Crystal; Space group; Case; Method; Result
N1 O2 Sr1 Ta1; Pmc2₁, No. 26; under uniaxial strain of +2% in the [010] direction, other dimensions fixed; TASK; "energy at which optical absorption first reaches 10 per micrometre 3.716 eV; spectral reflectance at 589 nm 17.30 %; refractive index n (λ = 589 nm) 2.424; extinction coefficient at 589 nm 0.002; refractive index n (λ = 193 nm) 2.221; extinction coefficient at 193 nm 1.046"
Hf4MoIr3; I4/mmm; -; DFT-PBEsol; enthalpy of formation -0.78 eV atom⁻¹